clean Cu(111) surface, reaction SiMe2(NMe2)2 → C6H17N2Si* + H* (by C-H scission; SiMe2(NMe2)2 = bis(dimethylamino)dimethylsilane), 0.88 nm² of surface per supercell / r2SCAN+rVV10 / transition-state Bader charge of the reacting Cu atom 0.04 e / transition-state Bader charge of the reacting C atom 0.59 e / transition-state Bader charge of the reacting H atom -0.28 e